Calculated properties

Crystal & Space group & Case & Method & Energy of ordering from the cluster expansion of a machine-learned force field [meV atom⁻¹] \\
\hline
tetragonal In$_2$SnTe & I$\bar{4}$2d & pair: Sn Te & PET-MAD, in a cluster expansion on structures that the potential relaxed and DFT didn't & 40 \\